IrIn6 in P4/mmm, magnesium replacing indium (site 1 of 3), 1/24 substitution / HSE06 / DOS near EF (about ±0.4 eV) 0.355 states/eV per atom
Mo3VS3Se5 in P3m1, aluminum replacing molybdenum (site 1 of 3), 1/9 substitution / r²SCAN+rVV10 / unit-cell edge length a 3.286 Å / unit cell dimension c 25.41 Å / average distance from the dopant site to its 6 nearest neighbors 2.501 Å / volume change per atom 1.315 %
CrFeRh14 in P4/mmm, neutral missing rhodium atom (site 2 of 5), 32-atom simulation cell / r2SCAN / average outward relaxation of the first-neighbor shell around the defect -0.021 Å / largest displacement magnitude among host-lattice atoms 0.023 Å
PdRh2PtAg2 in C2/m / BEEF-vdW / volume per atom 16.1 A^3/atom
Te2SeSO8 in Cm / DSH / calculated band-gap energy 5.04 eV
AlHfNbO6 in P42nm, neutral missing niobium atom, 36-atom simulation cell / HLE17 / calculated max. energy gap near EF 1.099 eV / calculated E_LUMO − E_HOMO 1.099 eV
ZrTi4S10 in P-3m1 / HSE06+D3(BJ) / calculated max. energy gap near EF 0.797 eV / calculated E_LUMO − E_HOMO 0.797 eV
La6GeP2Te3 in P-1, neutral Ge-on-P antisite, 36-atom cell / HSE06 / DOS near EF (about ±0.4 eV) 0.290 states/eV per atom
Rb2NbF6 in P-3m1, chlorine replacing fluorine, 1/18 substitution / r2SCAN / DOS near EF (about ±0.4 eV) 0.821 states/eV per atom
AlGeTe3, 2D slab / LDA / ionisation energy 5.56 eV
NbMoO4(1 0 0) slab in I-4m2, 7.9 Å slab / HSE06 / calculated band-gap energy 0.00 eV
Ca4RhAg3(10-10) slab in R-3m, 5.8 Å slab / LDA / work function φ 2.49 eV
SrScHfPt2(1 0 0) slab in I-4m2, 4.5 Å slab / HSE06 / work function φ 2.98 eV
WMoSSe3 in P21/m, 2D slab, 4 layers thick / HISS / conduction band minimum below the vacuum level 3.72 eV
stannite-type Cu2HgSnSe4, molybdenum replacing copper, 1/8 substitution / TM (remark: doubtful: it includes the strain energy of another functional's geometry) / substitution energy 2.25 eV
K3Cl2I(11-20) slab in P-3m1, 11.4 Å slab / HSE06 / ionisation energy 5.90 eV
BaCa2LaAg4 in R-3m / r2SCAN / unit-cell edge length a 5.380 Å / unit cell dimension c 26.93 Å
Mn2Ag2AsS6 in C2/m / r2SCAN (remark: not the ground state) / net spin moment 0.64 μB/atom
NbMnIrAl in F-43m / PET-OMat-S (machine-learned potential) / bulk elastic modulus 226 GPa
cubic Pu3Ga(1 1 1) slab, 5.1 Å slab / PBEsol (remark: not the ground state) / work function φ 3.27 eV
HgSnBi2(11-20) slab in R-3m, 6.6 Å slab / r²SCAN+rVV10 (remark: doubtful: it includes the strain energy of another functional's geometry) / surface energy 0.55 J/m2
Ba2SrAg3O6 in C2/m / vdW-DF / formation energy -1.79 eV/atom
VSn4S3Se7 in P3m1, antimony replacing tin (site 2 of 4), 1/12 substitution / rVV10 / unit-cell edge length a 3.815 Å / unit cell dimension c 29.77 Å / average distance from the dopant site to its 6 nearest neighbors 2.791 Å / volume change per atom 0.571 %
Sc3InGaN5(0 1 0) slab in Imm2, 6.8 Å slab / HSE06 / calculated minimum direct band gap 1.976 eV
ZrCu2Sn(10-10) slab in P63/mmc, 7.4 Å slab / HSE06 / DOS near EF (about ±0.2 eV) 0.366 states/eV per atom
YWN3 in R3c / mBEEF / calculated max. energy gap near EF 1.850 eV / calculated E_LUMO − E_HOMO 1.850 eV
Zr2RuGa3 in P63/mmc, (10-10) surface, 9.0 Å film / vdW-DF3-opt2 (remark: doubtful: it includes the strain energy of another functional's geometry) / surface energy 1.67 J/m2
Zr4VC2N3 in Imm2, neutral carbon on the nitrogen site (site 3 of 3), 30-atom host supercell, chemical potentials taken from the elemental phases / r2SCAN / ΔEf 1.69 eV
BaAg2O2 in I41/amd / MS2 (remark: doubtful: it includes the strain energy of another functional's geometry) / formation energy -1.21 eV/atom
SrLaTi2O6 in I-42m / r2SCAN / unit-cell edge length a 5.518 Å / unit cell dimension c 7.907 Å
Y5Co2Si in Fmmm, zinc replacing cobalt (site 1 of 2), 1/8 substitution / HISS (remark: doubtful: it relaxed to a cell whose proportions differ from the given one's by over 8%) / DOS near EF (about ±0.4 eV) 0.608 states/eV per atom
Li2TeI6 in R-3, 2D slab, 2 layers thick / r²SCAN+D3(BJ) (remark: doubtful) / conduction-band effective mass 1.84 m0